Simulation summary

DFT-PBEsol run on GaAl2BN4 (I-4, tetragonal), (100) slab, film 10.6 angstroms in thickness (remark: doubtful: a missing or small moment may come from starting with too little spin, or none) finished: CBM depth below vacuum = 5.79 eV
PET-OMAD-S (machine-learned potential) run on Sc4PdCu2Ga (R-3m, rhombohedral), neutral gallium antisite on the scandium site (8-fold site), 32-atom supercell, elemental reference states finished: defect formation energy = 0.66 eV
DFT-PBEsol run on ordered Cd0.25Hg0.5Zn0.25S (P3m1, trigonal), substitutional antimony on the cadmium site, 1 in every 4 substituted finished: substitution energy = 2.49 eV
HSEsol run on CdHg6SeTe6 (Imm2, orthorhombic), neutral selenium antisite on the mercury site (site 3 of 3), supercell of 28 atoms finished: calculated largest energy gap near the Fermi level = 0.442 eV, calculated E_LUMO − E_HOMO = 0.442 eV
mBEEF run on V2Mo (I4/mmm, tetragonal), (110) slab, film 10.6 angstroms in thickness finished: density of electronic states g(E) within roughly 0.2 eV on either side of the Fermi level = 1.066 states/eV per atom
r2SCAN+SOC run on BaAu2InBi (I-4m2, tetragonal), substitutional cadmium on the indium site, 1 in every 5 substituted finished: density of electronic states g(E) within roughly 0.4 eV on either side of the Fermi level = 0.444 states/eV per atom
DFT-r2SCAN run on Rb2CaZn2Se4 (C2/m, monoclinic) finished: electron effective mass = 0.24 mₑ
PBEsol+DMFT run on HfVSi2O7 (C2, monoclinic) finished: maximum long-time d-shell magnetic moment in the paramagnetic phase = 2.943 μB, largest instantaneous d-shell magnetic moment = 3.005 μB
DFT-PBEsol run on Nb3WCo2 (P4/mmm, tetragonal) finished: net magnetization = 0.22 μ_B/atom
DFT (LDA) run on Mn3V2PtC2 (Cm, monoclinic) finished: density of electronic states g(E) within roughly 0.4 eV on either side of the Fermi level = 0.976 states/eV per atom, spin polarization around the Fermi energy = 2.95 %, largest single-site spin moment (m_max) = 1.641 μB
DD-r2SCANH run on LiNbO3-type ZnSnO3 (R3c, rhombohedral), substitutional palladium on the zinc site, 1 in every 8 substituted finished: calculated largest energy gap near the Fermi level = 3.110 eV, calculated E_LUMO − E_HOMO = 3.110 eV, cell spin magnetic moment = 2 μB, largest single-site spin moment (m_max) = 1.437 μB [measured: undoped ZnSnO3 (R3c): band gap = 3.4 eV]
DFT-PBEsol run on wurtz-stannite Cu2CdSiS4, substitutional sodium on the cadmium site, 1 in every 4 substituted finished: substitution energy = -0.46 eV
DFT-r2SCAN run on MgAl2GeN4 (Pm), neutral Mg-on-Ge antisite, 32-atom cell finished: cell spin magnetic moment = 2 μB
DFT-HSE06 run on SrPb2C3O9 (C2) finished: formation energy = -1.73 eV/atom
DFT-r2SCAN run on CaCoTeO5 (C2/c), (010) surface, 9.2 Å film finished: net magnetization = 0.38 μ_B/atom
DFT (LDA) run on FeIr5 (Cm), (010) surface, 6.8 Å film finished: density of electronic states g(E) within roughly 0.2 eV on either side of the Fermi level = 1.428 states/eV per atom, spin polarization around the Fermi energy = 5.32 %, largest single-site spin moment (m_max) = 2.933 μB
DFT-PBEsol run on Mg3Y3Pt2Al (P-62m, hexagonal), (10-10) slab, film 19.3 angstroms in thickness finished: workfunction = 3.25 eV
SevenNet-l3i5 (machine-learned potential) run on Ti4SnTe8 (F-43m, cubic) finished: formation energy = -0.63 eV/atom
SevenNet-0 (machine-learned potential) run on Ba2TaRuO6 (P4/mmm, tetragonal), neutral vacant oxygen site (next to 1 Ru and 1 Ta), 30-atom supercell, elemental reference states finished: defect formation energy = 4.77 eV
DFT-r2SCAN run on MgCd2Te3 (Cmc21), (110) surface, 13.5 Å film finished: CBM depth below vacuum = 3.57 eV
DD-RSH-CAM run on Na2ZnSn2S6 (Fdd2, orthorhombic), substitutional mercury on the sodium site, 1 in every 8 substituted finished: calculated largest energy gap near the Fermi level = 1.604 eV, calculated E_LUMO − E_HOMO = 1.288 eV, cell spin magnetic moment = 1 μB, largest single-site spin moment (m_max) = 0.349 μB [measured: undoped Na2ZnSn2S6 (orthorhombic, Fdd2): band gap = 2.71 eV]
TM run on YAu3Ga2 (C2/m, monoclinic) finished: density of electronic states g(E) within roughly 0.4 eV on either side of the Fermi level = 0.352 states/eV per atom
rVV10 run on Ta3MoS7Se (R3m, rhombohedral), neutral vacant tantalum site (site 3 of 3), 36-atom supercell, elemental reference states finished: defect formation energy = 5.17 eV
DFT-HSE06 run on NiSi2 (Fm-3m), In substituting for Ni, 1 in 16 finished: substitution energy = 5.30 eV